Crystal	Space group	System	Theory	Result
tetragonal MgCo2Si(001) surface	P4/mmm, #123	terminated by a half-occupied layer of Mg, with Co beneath	DFT (r2SCAN)	atom-projected moment m of the Co atoms closest to the surface 0.60 Bohr magnetons
NaGdSe2	R-3m	(10-14) surface, ending in NaGdSe2 over NaGdSe2	r2SCAN+rVV10	atom-projected moment m of the Gd atoms closest to the surface 6.98 Bohr magnetons
orthorhombic KCuNpS3(010) surface	Cmcm, #63	K-terminated, with 2 S beneath	DFT (r2SCAN)	atom-projected moment m of the Np atoms closest to the surface 2.97 Bohr magnetons
monoclinic NiSb2F8(11-1) surface	C2/c, #15	terminated by a half-occupied layer of F, with Sb beneath	r2SCAN+U	atom-projected moment m of the Ni atoms closest to the surface 1.74 Bohr magnetons
MnTi4(PO4)6	R-3	(0001) surface, ending in Ti over 3 O	r2SCAN+U	atom-projected moment m of the Mn atoms closest to the surface 4.10 Bohr magnetons
MnHP2O7	P21/c	(001) surface, ending in Mn over HO4	r2SCAN+U	atom-projected moment m of the Mn atoms closest to the surface 3.25 Bohr magnetons
Sc2Al	P63/mmc	(11-20) surface, ending in Sc2Al over Sc2Al	DFT (r2SCAN)	atom-projected moment m of the Sc atoms closest to the surface 0.32 Bohr magnetons
V3O5F3	Cc	(010) surface, ending in F over F and 2 O	r2SCAN+U	atom-projected moment m of the V atoms closest to the surface 0.08 Bohr magnetons